DFT results

Within MACE-MPA-0 (machine-learned potential), a Sb_In^× center (site 5 of 5) in triclinic In5Al3As6Sb2 in P1, no. 1 (supercell size: 32 atoms, reference: pure elements) is found to have an E_f of 1.27 eV.

The (10-10) face of hexagonal La3AuGa3Ge2 in P-62m, no. 189 (12.6 Å thin film) was studied in HISS, where its calculated electronic band gap equals 0.00 eV.

Within HISS, the (100) face of tetragonal KLiS in P4/nmm, no. 129 (17.1 Å thin film) is found to have a calculated electronic band gap of 3.78 eV.

A Ru_W^× center in orthorhombic RuWO5 in Pmma, no. 51 (calculated in a cell of 28 atoms) was studied in r2SCAN meta-GGA (remark: doubtful: the result may have an error that comes from the set-up or the analysis), where its mean outward displacement of first-shell atoms from the defect site equals 0.037 Å.

Within HSE06 hybrid DFT, the (110) face of orthorhombic BaCuMnSe3 in Cmcm, no. 63 (11.4 Å thin film) is found to have a calculated electronic band gap of 0.00 eV.

The (11-20) surface of In2Ga2PSb3 in P3m1 (4.3 Å film) was studied in r2SCAN meta-GGA, where its conduction band minimum below the vacuum level equals 3.70 eV.

Within revTPSS, a S_As center in monoclinic B4P2AsSb in Cm, no. 8 (1/4 substitution) (remark: doubtful: it includes the strain energy of another functional's geometry) is found to have a substitutional energy of 1.15 eV.

A P_Ge center (site 7 of 7) in monoclinic Ge7Si in Pm, no. 6 (1/28 substitution) was studied in PET-OMat-S (machine-learned potential), where its substitutional energy equals 0.14 eV.

Within r²SCAN+D3(BJ), Br substituting for S (next to 1 Zn) in Zn2In2S5 in R3m (1 in 20) is found to have a substitutional energy of 0.76 eV.

Within MACE-MPA-0 (machine-learned potential), a V_Pd^× center in cubic Ti6PdIn in Pm-3, no. 200 (supercell size: 32 atoms, reference: pure elements) is found to have an E_f of 3.89 eV.

Al substituting for Zn in Cu2ZnSiSSe3 in Cm (1 in 4) was studied in r2SCAN meta-GGA, where its lattice parameter a equals 7.691 Å, its unit cell dimension b equals 7.811 Å, its c equals 6.644 Å, its average nearest-neighbor distance at the 4-coordinate dopant site equals 2.390 Å and its lattice volume change on a per-atom basis equals 0.836 %.

A Zn_Se^× center (site 1 of 2) in trigonal Cd5ZnS4Se2 in P3m1, no. 156 (calculated in a cell of 36 atoms) was studied in r2SCAN meta-GGA, where its mean outward displacement of first-shell atoms from the defect site equals -0.126 Å and its maximum host-atom displacement Δr_max equals 0.733 Å.